Calculated properties

pair of identically oriented GaS monolayers stacked as AbbA BccB, under +2% biaxial strain, stacking listed bottom to top, anions in uppercase / HSE06 on r2SCAN+rVV10 geometries (remark: not checked against measurements) / atom-averaged electrostatic potential of the upper layer minus that of the lower layer: -1.5 mV
AbbA BccB In2SeTe homobilayer of GaSe-type layers, sequence Se-In-In-Te / Te-In-In-Se from the bottom up, stacking notation starts at the bottom, capitals mark anions / HSE06 on r2SCAN+rVV10 geometries (remark: not checked against measurements) / atom-averaged electrostatic potential of the upper layer minus that of the lower layer: -27.5 mV